Crystal & Space group & Case & Functional & Remark & Result \\
\hline
atomic I adsorbed on Si-terminated C54-TiSi2(111) precovered with 3.9 (Cp) per nm² & - & surface cell area 1.82 nm² & rev-vdW-DF2 & the surface itself rearranges; the layer has a lower arrangement that the search missed & shortest bond from adsorbate I to surface Si 2.69 Å; shortest bond from adsorbate I to surface Ti 2.80 Å \\
COH(ads) → CO(ads) + H(ads) on HfSi(210) (Si termination, b < c < a setting) & - & - & RPBE//rev-vdW-DF2 & not checked against measurements & reaction energy (each species adsorbed separately) -0.73 eV \\
polar orthorhombic (Pca21) ZrO2 with Ge on 6.25% of the cation sites and Ce on 6.25% of the cation sites & - & stress-free, one quasi-random Zr28Ge2Ce2O64 cell & r²SCAN+rVV10 & - & volume per cation site 34.33 Å³; mean polar displacement of the anions from their fluorite sites 0.217 Å \\
amorphous Ga-Zn-O with Ga:Zn = 2:1 & - & O atom (bonded to 3 Ga; 2.47 Å from the defect) at interstitial H (charge -1; as a hydroxyl; nearest metals Ga at 2.4 Å, Zn at 2.5 Å, Zn at 3.1 Å, Ga at 3.1 Å and Zn at 3.2 Å) & LAK on r²SCAN geometries & such values missed their lab check; a learned potential made the glass; it may ionize in a larger cell; metals trap two of the electrons & quadrupole coupling C_Q of ¹⁷O 5.46 MHz \\
clean GaAs(110), strained by −1.5% in its plane & - & reaction PH3(g) → PH2* + H* (dissociative adsorption; PH2 goes to the Ga atom and H to the As atom) at two bonded surface atoms (bare Ga and bare As), 1.31 nm² cell & transition-state theory on RPBE//r²SCAN+rVV10 & r2SCAN+rVV10 missed its lab check on barriers & log10 of the rate of crossing the barrier in s⁻¹ (from the gas at 1 Torr, per free site, 400 °C) -6.7; log10 of the rate of crossing the barrier in s⁻¹ (from the gas at 1 Torr, per free site, 550 °C) -4.9; log10 of the rate of crossing the barrier in s⁻¹ (from the gas at 1 Torr, per free site, 700 °C) -3.7 \\
sinoite (disilicon dinitride oxide) & - & $\mathrm{O_{N}}$-$\mathrm{C_{N}}$, charge +1, spin 1/2, about C1 symmetry, nucleus: C with 3 Si at 1.79 to 1.82 Å, part of the defect and with the most spin & HSE06 & - & principal ¹³C hyperfine value (smallest in size) -5.68 MHz; principal ¹³C hyperfine value (middle in size) -5.82 MHz; principal ¹³C hyperfine value (largest in size) 197 MHz; core-polarization part of the isotropic ¹³C hyperfine coupling -76.4 MHz \\
NH$_3$ on Cl/Ir(111) at an Cl precoverage of 7.8 atoms/nm² & - & surface cell area 1.03 nm² & rev-vdW-DF2 & the layer rearranges into a higher form than its reference, and a lower one may exist; the search may have missed a lower arrangement of the layer & shortest bond from adsorbate N to surface Ir 2.10 Å; N-H bond length within the adsorbate 1.04 Å \\
magnesium oxide & Fm-3m & $\mathrm{Ni_{Mg}}$, minimum-energy configuration at every charge state & DD-r²SCAN & the supercell may bias an open shell's anisotropy; not checked against measurements & slope of the formation energy with tensile biaxial strain in the (001) plane (charge 0) 5 meV/%; slope of the formation energy with tensile strain under uniaxial stress along [110] (charge 0) 2 meV/% \\
substrate-free film of 7 cation layers cut parallel to (0001) from a wurtzite-type AlN crystal (P63mc) & - & 2×2 supercell, 3 OH⁻ added on the face P points toward and 3 H⁺ on the opposite face, 1 substitutional La_Al per 33 Å² in the outermost cation layer of the face P points toward & r²SCAN on r²SCAN+rVV10 geometries & not checked against measurements; includes a lasting rearrangement of the host; sensitive to the arrangement of H & change on doping in the vacuum-level step (polarization's positive face minus polarization's negative face) -0.77 eV \\
rhombohedral barium titanate & R3m & $\mathrm{W_{Ba}}$ & HSE06 & a charge may not be stable & zero phonon line (hole capture at charge +3) 2.98 eV; relaxation energy (hole capture at charge +3) 0.95 eV; mean phonon energy (hole capture at charge +3) 73 meV; lower bound on the Huang Rhys factor (hole capture at charge +3) 13.0; classical barrier to nonradiative capture (hole capture at charge +3) 1.09 eV; emission peak if radiative (hole capture at charge +3) 2.03 eV \\
titanium monosilicide & Pnma & aluminum diffusing by the vacancy mechanism, replacing silicon, paired with a silicon vacancy, with b < c < a & optB86b-vdW on r²SCAN geometries & the same calculation in r2SCAN missed its lab check & activation energy of diffusion at a fixed vacancy concentration 2.83 eV \\
cubic boron nitride & - & $\mathrm{Re_{B}}$ & r2SCAN & this charge state isn't settled & distance from the Re atom to its nearest neighbour, N (charge +2) 1.83 Å; displacement of the Re atom from the lattice site (charge +2) 0.03 Å; distance from the Re atom to its nearest neighbour, N (charge +1) 1.85 Å; displacement of the Re atom from the lattice site (charge +1) 0.02 Å; distance from the Re atom to its nearest neighbour, N (charge 0) 1.87 Å; displacement of the Re atom from the lattice site (charge 0) 0.01 Å \\
adsorbate-free Pt (111) facet & - & surface Pt atom (bonded to 9 Pt, and to Al of the adsorbate; level with the adsorbate-free surface's top heavy atom; one of 3 alike) beside reacted AlEt3 (split into C2H5Al (on Pt) and 2 × C2H5 (on Pt)), adsorbed at a surface density of 0.94 × 10¹⁴ per cm² & PBEsol ΔSCF on r²SCAN+rVV10 geometries & its lab check passed, but had no case like this; other products may be lower & core-level Pt 4f7/2 binding energy (from the Fermi level, calibrated to one measured line) 71.05 eV; core-level Pt 4f7/2 binding-energy shift (relative to the substrate's own line) -0.01 eV \\
the reaction SiHCl3* → SiHCl2* + Cl* on Si-terminated NiSi2(111) precovered with 5.2 CH2CHCH2 per nm² & - & 1.15 nm² cell & harmonic transition-state theory on RPBE//rev-vdW-DF2 & the surface itself rearranges; the layer has a lower arrangement that the search missed; the search may have missed a lower arrangement of the layer; the barrier may be too low, as DFT didn't follow the whole path & log10 of the backward rate constant in s⁻¹ (300 °C, per site at unit coverages) 1.3 \\
a-SiO$_2$ with 4.1 surface OH sites per nm² & - & band of the O-H stretch of hydrogen-bonded OH bonded to Si (one mode per cell) at the reacting site after the step O-H* + SiMe3Cl → O-SiMe2Cl* + CH4, cell area 1.5 nm² & rev-vdW-DF2 & one small patch, and a learned potential made the glass; the product may have lower forms & mean length of the stretching bonds 0.985 Å \\
amorphous In-Ga-O with In:Ga = 2:1 & - & In atom (neighbours O at 2.14, 2.14, 2.15, 2.17, 2.21 and 2.44 Å; nearest metal Ga at 3.18 Å; 2.62 Å from the defect) at interstitial H (charge +1; as a hydroxyl; nearest metals In at 2.5 Å, In at 2.6 Å, In at 2.8 Å, Ga at 2.8 Å and In at 3.1 Å) & r2SCAN & such values missed their lab check, which had only other elements; a learned potential made the glass & quadrupole coupling C_Q of ¹¹⁵In 132 MHz; field-gradient asymmetry η 0.36 \\
m-zirconia & - & $\mathrm{Si_{Zr}}$-$\mathrm{N_{O}}$, minimum-energy configuration at every charge state & r2SCAN & not checked against measurements & lowest principal value of the elastic dipole (positive if it expands the crystal) (charge +3, Fermi level at the valence band top) -8.1 eV; middle principal value of the elastic dipole (positive if it expands the crystal) (charge +3, Fermi level at the valence band top) -0.8 eV; highest principal value of the elastic dipole (positive if it expands the crystal) (charge +3, Fermi level at the valence band top) 0.8 eV \\
individual Nb atom on the (100) surface of Cu & - & - & transition-state theory on r²SCAN+rVV10 & this method missed its lab check on barriers & rate per path of hopping in the easiest direction (25 °C) 6600 s⁻¹; rate per path of hopping in the easiest direction (100 °C) 360000 s⁻¹; rate per path of hopping in the easiest direction (250 °C) 3.5e+07 s⁻¹; rate per path of hopping in the easiest direction (400 °C) 4.3e+08 s⁻¹ \\
amorphous HfO2 on amorphous In3GaZn2O8 & - & Zn atom (bonded to 4 O at 1.90 to 2.12 Å; 4.0 Å from the defect's centre; 2.1 Å into the amorphous In3GaZn2O8 from the interface) at an O vacancy with added 2 H (charge +4; 0.7 Å into the amorphous HfO2 from the interface) in a stack & HSE06 ΔSCF & atoms' shifts narrowly missed their lab check; one small model of the interface; includes a wider rearrangement of the stack; the passivant doesn't stay bonded at the defect & core-level Zn 2p binding-energy shift (relative to the mean line inside the amorphous In3GaZn2O8 without the defect) 0.62 eV \\
polar Pca2₁ phase of HfO$_2$ with 3.12 cat.% Mg and 6.25 cat.% Ta & - & σ = 0, single SQS configuration, Hf$_{29}$Ta$_2$MgO$_{64}$ & HSE06 & not checked against measurements & Hill bulk modulus 211 GPa; Hill shear modulus 115 GPa \\
amorphous phase of AlN & - & reaction Al-N + H2S → Al-SH + H-N of one molecule with one Al-N bond, at one 1.81 Å bond picked for a low transition state and for a low product, with the attacked Al bonded to 4 N, and the leaving N to 4 Al at angles of 86°, 109° and 126° to the bond & r²SCAN+rVV10 & barely checked against measurements; a learned potential made the glass; other bonds change too; probably about 0.2 eV too low, to judge by coupled cluster on molecules; the search is unsure in glasses with a metal; the attacked bond doesn't fully break & transition-state energy (relative to the free gas and the empty glass) 1.87 eV; activation barrier (from the molecule's lowest state beside the bond) 0.59 eV \\
M-phase (P21/c) HfO$_2$ (-111) film with 6 layers of metal ions and vacuum on both sides & - & clean film with 1 Mg on the Hf sublattice and 1 O vacancy per cell (A = 44 Å²), Mg in the second-outermost cation layer & LDA on r²SCAN+rVV10 geometries & not checked against measurements; includes a move of the O vacancy to the surface & solution energy (taking up rock-salt MgO and giving off monoclinic HfO2) 1.361 eV per Mg; change on doping in the vacuum-level step (face near the dopants minus far face) -0.70 eV \\
a-In–Ga–Zn–O with cation ratio In:Ga:Zn = 1:3:2 & - & O atom (neighbours Ga at 1.85 Å (which has 4 O), Ga at 1.88 Å (4 O), Zn at 1.96 Å (4 O); 3.54 Å from the defect) at an O vacancy (charge 0; the missing O was bonded to 1 Ga and 3 Zn; nearest metals Zn at 1.2 Å, Ga at 1.4 Å, Zn at 3.0 Å, Zn at 3.2 Å and Ga at 3.2 Å) & r²SCAN with half a core hole & such values missed their lab check; a learned potential made the glass; includes a lasting rearrangement of the glass & shift of the onset of the O K-edge absorption (relative to the same atom without the defect) 0.09 eV; shift of the centroid of the O K-edge absorption (relative to the same atom without the defect) 0.47 eV \\
Ta_Mo in the outermost atomic layer of Mo(111) & - & - & BEEF-vdW on rescaled rev-vdW-DF2 geometries & the same calculation in rev-vdW-DF2 missed its lab check on pure metals & substitution energy (Ta taken from solid Ta, Mo returned to solid Mo) -0.08 eV; segregation energy (from the like site 5.2 Å deep, negative if this site is favored) 0.29 eV \\